First-principles data

crystal, symmetry, system, theory, result
K3TaNb2O9, No. 123, -, r2SCAN, energy of formation -2.9 eV/atom
Ba3Zr2TiO9, P4/mmm, +1% uniaxial strain along [110], PBEsol, calculated smallest direct gap 2.003 eV
B2Te5, No. 87, -, RPBE, volume 31 Å³/atom
CaMg2Sb2, No. 164, +1% uniaxial strain along [11-20], PBE, "energy relative to the unstrained cell 0.573 meV/atom; uniaxial stress, positive in tension 0.643 GPa"